amorphous phase of In-Ga-Zn-O with 1:3:2 cation stoichiometry, O atom (of a hydroxyl; neighbours Ga at 2.05 Å (which has 3 O), Zn at 2.11 Å (4 O), In at 2.34 Å (6 O); H at 0.983 Å; 0.98 Å from the defect) at interstitial H (charge -1; as a hydroxyl; nearest metals Ga at 2.3 Å, Zn at 2.4 Å, Zn at 2.7 Å, In at 2.8 Å and Ga at 2.8 Å) by DFT (r2SCAN) (remark: not checked against measurements; a learned potential made the glass; metals trap two of the electrons, and in HSE06 such forms are almost never as stable as charge +1; includes a lasting rearrangement of the glass; without the cell's charged background, about 0.2 eV higher per unit of positive charge; with the core hole its sign may differ) => initial-state contribution to the O 1s binding energy shift from the average over O atoms in the defect-free film 1.03 eV, initial-state contribution to the O 1s binding energy shift, referenced to the same atom with no defect present 1.09 eV
diamond (carbon), substitutional technetium (Tc_C), charge +1, spin 1, about Td symmetry, nucleus: Tc with 12 C at 1.84 to 2.58 Å, part of the defect and with the most spin by PBEsol on HSE06 geometries (remark: transition-metal guests' couplings missed their lab check; the orbital term is left out, and may be large) => isotropic ⁹⁹Tc hyperfine coupling a -117 MHz, ⁹⁹Tc dipolar hyperfine constant b (A∥ = a + 2b) 0.00 MHz
(CH3)2NNH2 on Rh(111) with 3.0 preadsorbed CH2CHCH2 per nm², 1.01 nm² cell by r²SCAN+rVV10//rev-vdW-DF2 (remark: the same calculation in rev-vdW-DF2 missed its lab check on clean surfaces; the slab's lower magnetic state isn't used) => adsorption energy, with more negative values meaning stronger binding -1.24 eV, shift in adsorption energy vs. the clean surface (positive if weaker) 0.75 eV
inward diffusion of B at the Si-terminated C49-TiSi2(021) surface, axes a < c < b, 1.2 B atoms/nm², from its most stable site up to 2.37 Å deep to that 2.37 to 4.73 Å deep by RPBE on rescaled rev-vdW-DF2 geometries (remark: not checked against measurements; the real surface would probably be partly covered by its own adatoms; metastable, as a structure with a displaced host atom lies lower; the saddle leads to a state with a displaced host atom; not the effective barrier, as the route passes a lower minimum that would trap the atom) => E_TS − E_IS without zero-point energy 0.97 eV
freestanding (010)-oriented Hf0.5Zr0.5O2 thin film 6 cation layers thick, cut from the ferroelectric orthorhombic Pca2_1 phase, polar axis c, Hf and Zr in alternate planes, with 3 H2O taken up on each face per 27 Å² cell by HSE06 on r²SCAN+rVV10 geometries (remark: not checked against measurements; some molecules are loosely bound and turn easily; sensitive to the arrangement of H; the k-mesh can miss a band edge) => χ (from bulk CBM, face with higher E_vac) 1.50 eV, bulk-referenced electron affinity (lower-vacuum-level side) 1.44 eV
alpha-Al2O3 (R-3c), Ca on Al's site next to interstitial H, charge -1, spin 1/2, about C1 symmetry, nucleus: Ca with 6 O at 2.07 to 2.29 Å, part of the defect, 2.71 Å from the atom with the most spin by hybrid DFT (HSE06) (remark: this charge is never the stable one) => eQV_zz/h for ⁴³Ca -4.03 MHz, EFG asymmetry (V_xx − V_yy)/V_zz 0.30, ∫(ρ↑ − ρ↓) dV over the atom's Voronoi cell -0.002 electrons, integrated s spin density inside the atomic PAW sphere -0.001 electrons, d-projected spin magnetization within the atom's PAW sphere -0.002 electrons
3C-carborundum, germanium dopant on a silicon site (Ge_Si), neutral by PBEsol (partly with r²SCAN force constants) + T-matrix (remark: not checked against measurements) => lowest resonant phonon-scattering frequency, sharp or broad, from the scattering phase shifts 6.4 THz
oxygen interstitial close to the amorphous HfO2/amorphous InGaZnO4 interface, 4.5 Å into the amorphous InGaZnO4 from interface 2, bonded to 2 O at charge +2, bonded to 1 In + 2 Zn at charge -2 by HISS (remark: one site in one model; not converged with the cell's size; the same calculation in HSE06 missed its lab check) => (+1/0) charge transition level above the VBM of amorphous InGaZnO4 1.82 eV
bare β-Ga2O3(010), reaction Ga(SCH3)3* + 3 H* (on O) → Ga vacancy holding 3 H + Ga(SCH3)3(g) at a top Ga atom (originally bonded to 3 O), 1.37 nm² cell by RPBE//r²SCAN+rVV10 (remark: not checked against measurements; a state may be metastable; the surface is metastable, as it has a lower form) => desorption energy (E_des) of the etch product 1.25 eV
monoclinic P21/c Hf0.5Zr0.5O2 with 6.25% cation-site Sr doping and 3.12% of O sites vacant for charge compensation, clamped to the polar phase's (001) plane at +2% biaxial strain, in its own lowest orientation, one quasi-random Hf15Zr15Sr2O62 cell by DFT (PBEsol) (remark: not checked against measurements) => shortest lattice parameter of the pseudocubic cell 5.141 Å, middle pseudocubic lattice parameter 5.154 Å, long-axis lattice parameter of the pseudocubic cell 5.371 Å
(101) surface of α-cristobalite SiO2 with 4.9 Q³ silanols/nm², band of the Hf-O stretch of O bonded to C and Hf (2 modes per cell) at the reacting site after the step O-H* + Hf(OMe)4 → O-Hf(OMe)3* + MeOH, 1.6 nm² cell by DFT (PBEsol) (remark: not checked against measurements; the product may have lower forms; less sure, as it couples to atoms that were held; rough, from few k-points) => IR intensity per cell summed over both in-plane directions 38 km/mol
ordered Mg0.5Zn0.5O (Pmc21), gold dopant on a magnesium site (Au_Mg), an ordered alloy by r²SCAN with HSE06 band edges (remark: such peaks were too low in GaN; this method missed its lab check on levels) => vertical emission energy for radiative hole capture by the -1 state 1.52 eV
one S atom on a free-standing h-BN sheet, one layer thick, with a Stone–Wales bond-rotation defect, the relaxed defect's two sides differ, and one is called the upper, at the transition state for passing through by r²SCAN+rVV10 (remark: bonds of the sheet break open; new bonds form within the sheet; leaves out a step that changes one of the sheet's bonds; the atom heals the defect) => total magnetization 0.00 Bohr magnetons
SiH2Cl2(ads) on CoSi(100) (Co/Si-terminated, precovered with Cp at 1.9 × 10¹⁴ cm⁻²), 1.56 nm² cell by optB88-vdW//rev-vdW-DF2 (remark: the same calculation in rev-vdW-DF2 missed its lab check on clean surfaces) => adsorption energy, with more negative values meaning stronger binding -1.84 eV
hydroxylated m-HfO2(001) at a bridging OH coverage of 7.6 nm⁻², O atom (bonded to H and O, and to Hf of the surface) of intact adsorbed H2O2, coverage 0.95 per nm² by r²SCAN ΔSCF on r²SCAN+rVV10 geometries (remark: its lab check passed, but had no case like this) => ΔBE_initial(O 1s) vs. substrate peak 3.41 eV
cubic yttrium(III) oxide, calcium dopant on an yttrium site complexed with a germanium dopant on an yttrium site (Ca_Y–Ge_Y), in its lowest form at each charge by DD-r²SCAN (remark: not checked against measurements) => relaxation volume in charge state 0 -8.0 Å³, lowest (most negative or least positive) strain derivative of the formation energy among defect orientations, (001) biaxial tension, q = 0 27 meV/%, maximum dE_f/dε over defect orientations for biaxial tensile strain in the (001) plane, charge state 0 111 meV/%, strain sensitivity of the defect formation energy under [110] uniaxial tensile stress, signed minimum over orientations (q = 0) -11 meV/%, dE_f/dε for uniaxial stress ∥ [110] (ε > 0 in tension, q = 0, max. over orientations) 46 meV/%
Co (cobalt metal) (Fm-3m), [11-2]-oriented open step edge on the (111) face, unreconstructed, one layer high, from the vicinal (243) surface with terraces 7.3 Å wide, for the Co atom with 11 neighbours within 2.94 Å by DFT (PBEsol) => displacement u_⊥ from the bulk lattice site (normal to the vicinal plane, positive outwards) 0.05 Å, average relative bond-length change Δd/d_bulk -0.3 %, ε_d − E_F (occupied states only) -2.26 eV, magnetic moment on the atom 1.65 Bohr magnetons
Si(SiH3)2F-H + OH⁻ + N(CH3)4⁺ (aq), Si-H bond cleavage (Si cluster), 3 further explicit waters, etchant at 1 mol/L, its parts already together, associative path by PBE0-D3(BJ)/SMD//B3LYP-D4 (remark: this method missed its lab check; no saddle was found, so a constrained structure stands in for it) => first transition-state free energy with respect to infinitely separated reactants (silicon–oxygen bond formation and hydrogen transfer, 25 °C) 23.1 kJ mol⁻¹
outward H diffusion at Pd(111), the most weakly bound atom of an adsorbed layer of 10.1 H atoms/nm² (6 per cell), with the others left on the surface, from its most stable site 2.15 to 4.3 Å deep to that up to 2.15 Å deep, no tunneling by BEEF-vdW + harmonic transition-state theory on rescaled rev-vdW-DF2 geometries and vibrations (remark: not checked against measurements) => log₁₀ k (T = 200 °C, k in s⁻¹) 10.1, log₁₀ k (T = 300 °C, k in s⁻¹) 10.4, log₁₀ k (T = 400 °C, k in s⁻¹) 10.7
W_i in a-SiCN:H ([H] = 39 at.%), mean over cells' lowest sites by DFT (r2SCAN) (remark: not checked against measurements; the glass is a bond-switching model; inside a band) => (+2/+3) triple donor level above the valence band -0.62 eV
the aqueous cleavage of the Sn-O bond of Sn(OH)3-OSn(OH)3 (a cluster model of SnO2) by oxalic acid, 3 further explicit waters, etchant at 1 mol/L, a path on which the metal first binds the new group by ωB97M-V/C-PCM//B3LYP-D4 (remark: this method missed its lab check; includes the metal's uptake of water; the metal may hold too few waters; forms with a further bridge, which can be much lower, were left out) => Gibbs free energy of the reactant complex relative to the separated reactants at 25 °C -66.8 kJ mol⁻¹, Gibbs free energy of the first transition state (Sn-O bond formation) relative to the separated reactants at 25 °C -65.9 kJ mol⁻¹, relative Gibbs energy of intermediate 1 (bond intact, new group other than H2O on the metal center, 25 °C, separated reactants = 0) -98.6 kJ mol⁻¹, G(TS2) − ΣG(isolated reactants) for the Sn–O bond-forming step at 25 °C -79.0 kJ mol⁻¹, G_rel of intermediate 2 after coordination of a new non-water ligand to the metal and before bond cleavage (25 °C, reference: separated reactants) -152.8 kJ mol⁻¹, Gibbs free energy change from the separated reactants to the product complex at 25 °C -123.5 kJ mol⁻¹
Ti-N scission by OH⁻ at an oxidized Ti nitride surface (aqueous, cluster model TiF3-NHTi(OH)3), 3 further explicit waters, etchant at 1 mol/L, hydrolysis by B3LYP-D4/C-PCM (remark: this method missed its lab check; rough, as its top isn't a saddle; the metal has fewer neighbors than in many solids, so may react far more easily than its film; the metal may hold too few waters; ωB97M-V's barriers on metals are below measured ones; forms with a further bridge, which can be much lower, were left out) => rise in G at 25 °C evaluated between the same two points as the ωB97M-V barrier 7.5 kJ mol⁻¹
H2O adsorbed on a (0001) ruthenium surface already carrying 2.5 acetylacetonate groups per square nanometer, 1.59 nm² cell, acac: acetylacetonate by rev-vdW-DF2 (remark: this method missed its lab check on clean surfaces) => adsorption energy, with more negative values meaning stronger binding -1.31 eV
bare NiSi(010), in the setting Pnma, whose b is the shortest axis, surface Ni atom (bonded to H and 4 Si, and to B of the adsorbate; 0.2 Å above the adsorbate-free surface's top heavy atom) beside intact adsorbed BH3, coverage 0.89 per nm² by r²SCAN on r²SCAN+rVV10 geometries (remark: the thin slab distorts; the surface is metastable, as it has a lower form) => Ni Bader charge (ground state) -0.34 e, Bader charge on Ni in the core-hole state, including the charge of the hole 0.02 e
Si2N2O (disilicon dinitride oxide) (Cmc21), nitrogen-on-oxygen antisite defect complexed with a nitrogen-on-oxygen antisite defect (N_O–N_O), charge +1, spin 1/2, about Cs symmetry, nucleus: N with 1 N at 1.37 Å and 2 Si at 1.84 Å, part of the defect, 1.37 Å from the atom with the most spin by hybrid DFT (HSE06) => isotropic ¹⁴N hfcc 17.8 MHz, nitrogen-14 anisotropic hyperfine parameter (A∥ − a)/2 21.4 MHz, ¹⁴N nuclear quadrupole coupling constant 3.76 MHz, EFG asymmetry (V_xx − V_yy)/V_zz 0.11, ∫(ρ↑ − ρ↓) dV over the atom's Voronoi cell 0.401 electrons, integrated s spin density inside the atomic PAW sphere 0.011 electrons
GaAs (gallium monoarsenide), palladium dopant on a gallium site (Pd_Ga), charge 0, spin 3/2, about Td symmetry, nucleus: Ga with 4 As at 2.45 Å, 6.92 Å from the atom with the most spin, mean of 12 alike by DD-PBE0 on HSE06 geometries (remark: the ground state is unsure) => ∫(ρ↑ − ρ↓) dV over the atom's Voronoi cell 0.001 electrons
OsAl (Pm-3m), In migration by the vacancy mechanism, on Os's site, paired with a vacancy of Os by optB86b-vdW on r²SCAN geometries (remark: not checked against measurements) => binding energy of the solute–vacancy pair (positive values mean binding) 0.23 eV
decomposition of surface-bound Hf(N(CH3)2)(C5H5) into adsorbed Hf(N(CH3)2) and cyclopentadienyl fragments on the (100) face of HfN terminated by hafnium and nitrogen by RPBE//rev-vdW-DF2 (remark: close to its periodic image, so may depend on the cell's size) => activation energy from the adsorbed reactant 2.14 eV
amorphous In-Ga oxide (In:Ga = 1:5), O atom (neighbours Ga at 1.95 Å (which has 4 O), Ga at 1.98 Å (5 O), Ga at 2.01 Å (5 O), Ga at 2.27 Å (5 O); 3.87 Å from the defect) at an O vacancy (charge +2; the missing O was bonded to 1 In and 2 Ga; nearest metals Ga at 2.4 Å, Ga at 2.6 Å, In at 2.6 Å, In at 3.0 Å and Ga at 3.1 Å) by DFT (r2SCAN) (remark: such values missed their lab check; a learned potential made the glass; includes a lasting rearrangement of the glass) => ¹⁷O C_Q 3.62 MHz, electric-field-gradient (EFG) asymmetry η 0.43
adsorbate-free rutile-type TiO2(110), ordered monolayer of the carboxylic acid C9H18O2 (R-COOH → RCOO* + H*, R = octyl, H* on a surface anion) by r²SCAN+rVV10 on rev-vdW-DF2 geometries (remark: not checked against measurements; sensitive to the slab's thickness; a small difference, which magnifies errors) => grafting energy per additional molecule between grafting densities of 2.61 and 3.49 nm⁻² (negative = favourable) -2.1 eV
Ru2Al3 (I4/mmm), tin dopant on a ruthenium site (Sn_Ru), rich limits set by the pure elements or spontaneous vacancies, ignoring other compounds by DFT (r2SCAN) (remark: not checked against measurements) => defect formation energy of dissolved Sn, Ru-rich chemical potentials, bulk Sn reference 2.77 eV, defect formation energy of dissolved Sn, Al-rich chemical potentials, bulk Sn reference 0.86 eV
CH2C(O)CHCHCHC(ads) → CH2C(O)CCHCHC(ads) + H(ads) on the Pt(111) surface by harmonic transition-state theory on optB88-vdW//rev-vdW-DF2 (remark: the same calculation in rev-vdW-DF2 missed its lab check on barriers) => log₁₀ of the forward rate constant k_f (s⁻¹) at 200 °C 8.2, log₁₀ of the forward rate constant k_f (s⁻¹) at 300 °C 9.2, log₁₀ of the forward rate constant k_f (s⁻¹) at 400 °C 10.0, log10 of the site-normalized backward rate constant in s⁻¹ at unit coverages, 300 °C 9.2